DFT results

Formula	Space group	System	Method	Result
divanadium nitride	P4<sub>2</sub>/mnm	-	vdW-DF-cx	electronic density of states near the Fermi level (within about 0.4 eV) 0.833 states/eV per atom
Al<sub>6</sub>Ga<sub>2</sub>Co(10-10) surface	P-62m	5.9 Å thick layer	PET-OMat-S (machine-learned potential)	surface energy 0.83 J m-2
Bi<sub>2</sub>CdCa<sub>2</sub>(100) surface	Cmc2<sub>1</sub>	4.7 Å thick layer	vdW-DF2	conduction band minimum below the vacuum level 4.28 eV
GeSiC(110) surface	I4<sub>1</sub>md	3.6 Å thick layer	r²SCAN	surface energy 1.41 J m-2